Calculated properties

According to LAK on r2SCAN geometries, an In atom (bonded to 5 O; 3.69 Å from the defect) at interstitial H (charge -1; as H on metal; nearest metals In at 1.8 Å, In at 2.0 Å, In at 2.2 Å, In at 3.0 Å and In at 3.4 Å) in amorphous In2O3 (remark: such values missed their lab check, which had only other elements; a learned potential made the glass; usually not the lowest form at this charge; includes a lasting rearrangement of the glass) has a quadrupole coupling constant C_Q of ¹¹⁵In of -129 MHz.

According to r2SCAN, an In atom (bonded to 5 O at 2.09 to 2.17 Å) in a-InGaO (In:Ga = 1:1) (undefected host, quenched structure no. 1) (remark: such values missed their lab check, which had only other elements; a learned potential made the glass) has a quadrupole coupling constant C_Q of ¹¹⁵In of 266 MHz and a ηQ of 0.47.

At the HSE06 on r2SCAN geometries level, an In atom (bonded to 5 O at 2.07 to 2.51 Å) in amorphous In-Ga-Zn oxide (In:Ga:Zn = 2:1:2) (defect-free, quenched sample 3) (remark: such values missed their lab check, which had only other elements; a learned potential made the glass; the sign means little, as η is near 1) shows a quadrupole coupling constant C_Q of ¹¹⁵In of -230 MHz.

According to HSE06 on r2SCAN geometries, an In atom (bonded to 5 O; 3.56 Å from the defect) at an O vacancy holding two H (charge 0; as two H on metals; the missing O was bonded to 1 In, 1 Ga and 1 Zn; nearest metals Ga at 2.0 Å, Zn at 2.2 Å, In at 2.2 Å, Ga at 3.0 Å and Zn at 3.7 Å) in low-density a-InGaZnO4 model with ρ = 4.75 g·cm⁻³ (remark: such values missed their lab check, which had only other elements; a learned potential made the glass) has a quadrupole coupling constant C_Q of ¹¹⁵In of 383 MHz.

According to r2SCAN, an In atom (with a share of the trapped electrons; neighbours O at 2.10, 2.15 and 2.23 Å; nearest metal Zn at 2.78 Å; 1.76 Å from the defect) at an O vacancy (charge 0; the missing O was bonded to 1 In and 2 Zn; nearest metals In at 1.8 Å, Zn at 1.8 Å, Zn at 2.2 Å, Zn at 2.8 Å and In at 3.4 Å) in amorphous In-Ga-Zn oxide (In:Ga:Zn = 1:1:2) (remark: such values missed their lab check, which had only other elements; a learned potential made the glass) has a quadrupole coupling constant C_Q of ¹¹⁵In of 279 MHz and a ηQ of 0.80.

At the r2SCAN level, an In atom (neighbours O at 2.12, 2.13, 2.22, 2.27 and 2.44 Å; H at 1.88 Å; nearest metal In at 3.14 Å; 1.88 Å from the defect) at an O vacancy holding one H (charge +1; as H on metal; the missing O was bonded to 4 In; nearest metals In at 2.0 Å, In at 2.4 Å, In at 2.5 Å, In at 2.6 Å and In at 3.2 Å) in amorphous In-Ga oxide (In:Ga = 3:1) (remark: such values missed their lab check, which had only other elements; a learned potential made the glass) shows a quadrupole coupling constant C_Q of ¹¹⁵In of -251 MHz and a ηQ of 0.10.

According to LAK on r2SCAN geometries, an In atom (with a share of the trapped electrons; neighbours O at 2.10, 2.11, 2.13 and 2.54 Å; nearest metal In at 2.98 Å; 1.7 Å from the defect) at an O vacancy (charge 0; the missing O was bonded to 4 In; nearest metals In at 1.7 Å, In at 1.9 Å, In at 2.4 Å, In at 2.7 Å and In at 3.6 Å) in amorphous In-Ga-Zn oxide (In:Ga:Zn = 2:1:1) (remark: such values missed their lab check, which had only other elements; a learned potential made the glass) has a quadrupole coupling constant C_Q of ¹¹⁵In of -181 MHz and a ηQ of 0.72.

At the r2SCAN with semicore states level, an In atom (bonded to 6 O at 2.08 to 2.35 Å) in amorphous indium gallium zinc oxide with an atomic ratio of In:Ga:Zn = 3:1:1 (undefected host, quenched structure no. 4) (remark: such values missed their lab check, which had only other elements; a learned potential made the glass; the sign means little, as η is near 1) shows a quadrupole coupling constant C_Q of ¹¹⁵In of 208 MHz.

At the LAK on r2SCAN geometries level, an In atom (bonded to 6 O; 2.60 Å from the defect) at interstitial H (charge -1; as a hydroxyl; nearest metals In at 2.4 Å, In at 2.6 Å, In at 2.6 Å, Ga at 2.7 Å and In at 3.0 Å) in amorphous indium gallium zinc oxide with an atomic ratio of In:Ga:Zn = 5:1:3 (remark: such values missed their lab check, which had only other elements; a learned potential made the glass; the structure isn't a minimum in HSE06; it may ionize in a larger cell; metals trap two of the electrons, and in HSE06 such forms are almost never as stable as charge +1) shows a quadrupole coupling constant C_Q of ¹¹⁵In of 194 MHz.

According to r2SCAN with semicore states, an In atom (bonded to 6 O at 2.11 to 2.49 Å) in amorphous indium gallium zinc oxide with an atomic ratio of In:Ga:Zn = 2:2:1 (undefected host, quenched structure no. 2) (remark: such values missed their lab check, which had only other elements; a learned potential made the glass) has a quadrupole coupling constant C_Q of ¹¹⁵In of -106 MHz.

At the HSE06 on r2SCAN geometries level, an In atom (bonded to 6 O; 2.87 Å from the defect) at interstitial H (charge +1; as a hydroxyl; nearest metals In at 2.7 Å, Ga at 2.7 Å, In at 2.7 Å, In at 2.8 Å and In at 2.9 Å) in amorphous indium gallium zinc oxide with an atomic ratio of In:Ga:Zn = 4:1:1 (remark: such values missed their lab check, which had only other elements; a learned potential made the glass) shows a quadrupole coupling constant C_Q of ¹¹⁵In of 172 MHz.

At the LAK on r2SCAN geometries level, an In atom (bonded to 6 O; 3.37 Å from the defect) at an O vacancy holding one H (charge +1; as H on metal; the missing O was bonded to 4 In; nearest metals In at 2.1 Å, In at 2.2 Å, In at 2.3 Å, In at 2.6 Å and In at 3.5 Å) in amorphous In-Ga-Zn oxide (In:Ga:Zn = 10:1:1) (remark: such values missed their lab check, which had only other elements; a learned potential made the glass) shows a quadrupole coupling constant C_Q of ¹¹⁵In of 191 MHz.

According to r2SCAN, an In atom (neighbours O at 2.09, 2.13, 2.18, 2.25 and 2.32 Å; nearest metal Zn at 3.34 Å; 2.73 Å from the defect) at an O vacancy (charge +2; the missing O was bonded to 4 In and 1 Zn; nearest metals Zn at 2.2 Å, In at 2.5 Å, In at 2.6 Å, In at 2.7 Å and In at 2.8 Å) in amorphous In-Zn oxide (In:Zn = 5:1) (remark: such values missed their lab check, which had only other elements; a learned potential made the glass; the sign means little, as η is near 1) has a quadrupole coupling constant C_Q of ¹¹⁵In of 143 MHz and a ηQ of 0.98.

According to r2SCAN, an In atom (bonded to 5 O and 1 H; to 5 O without the defect; 2.18 Å from the defect) at interstitial H (charge -1; as H on metal; nearest metals In at 1.9 Å, In at 2.0 Å, In at 2.2 Å, Zn at 2.9 Å and In at 3.5 Å) in amorphous indium gallium zinc oxide with an atomic ratio of In:Ga:Zn = 5:1:6 (remark: such values missed their lab check, which had only other elements; a learned potential made the glass; usually not the lowest form at this charge; includes a lasting rearrangement of the glass) has a quadrupole coupling constant C_Q of ¹¹⁵In of -267 MHz and a ηQ of 0.58.

At the HSE06 on r2SCAN geometries level, an In atom (bonded to 6 O; 3.20 Å from the defect) at interstitial H (charge -1; as a hydroxyl; nearest metals Ga at 2.4 Å, In at 2.7 Å, In at 2.8 Å, In at 2.8 Å and In at 3.2 Å) in amorphous In-Ga oxide (In:Ga = 2:1) (remark: such values missed their lab check, which had only other elements; a learned potential made the glass; it may ionize in a larger cell; metals trap two of the electrons, and in HSE06 such forms are almost never as stable as charge +1) shows a quadrupole coupling constant C_Q of ¹¹⁵In of -198 MHz.

According to HSE06 on r2SCAN geometries, an In atom (bonded to 5 O; 3.02 Å from the defect) at interstitial H (charge -1; as H on metal; nearest metals Ga at 1.7 Å, In at 2.1 Å, In at 2.4 Å, Zn at 2.8 Å and In at 3.0 Å) in amorphous indium gallium zinc oxide with an atomic ratio of In:Ga:Zn = 1:2:1 (remark: such values missed their lab check, which had only other elements; a learned potential made the glass; usually not the lowest form at this charge; includes a lasting rearrangement of the glass) has a quadrupole coupling constant C_Q of ¹¹⁵In of 293 MHz.

According to r2SCAN with semicore states, an In atom (bonded to 4 O at 2.03 to 2.10 Å) in a-InZnO (In:Zn = 1:2) (undefected host, quenched structure no. 2) (remark: such values missed their lab check, which had only other elements; a learned potential made the glass) has a quadrupole coupling constant C_Q of ¹¹⁵In of -217 MHz.

At the HSE06 on r2SCAN geometries level, an In atom (neighbours O at 2.02, 2.07, 2.08, 2.22 and 2.33 Å; nearest metal Zn at 2.99 Å; 2.72 Å from the defect) at interstitial H (charge +1; as a hydroxyl; nearest metals In at 2.6 Å, In at 2.7 Å, In at 2.7 Å, Zn at 2.9 Å and Ga at 3.0 Å) in amorphous indium gallium zinc oxide with an atomic ratio of In:Ga:Zn = 3:1:2 (remark: such values missed their lab check, which had only other elements; a learned potential made the glass; the structure isn't a minimum in HSE06) shows a quadrupole coupling constant C_Q of ¹¹⁵In of 205 MHz and a ηQ of 0.71.

According to r2SCAN, an In atom (with a share of the trapped electrons; neighbours O at 2.21, 2.28 and 2.37 Å; nearest metal Zn at 3.04 Å; 4.13 Å from the defect) at interstitial H (charge -1; as a hydroxyl; nearest metals Ga at 2.4 Å, Zn at 2.6 Å, In at 3.0 Å, Ga at 3.1 Å and Zn at 3.3 Å) in amorphous In-Ga-Zn oxide (In:Ga:Zn = 1:3:2) (remark: such values missed their lab check, which had only other elements; a learned potential made the glass; metals trap two of the electrons, and in HSE06 such forms are almost never as stable as charge +1; includes a lasting rearrangement of the glass) has a quadrupole coupling constant C_Q of ¹¹⁵In of -299 MHz and a ηQ of 0.64.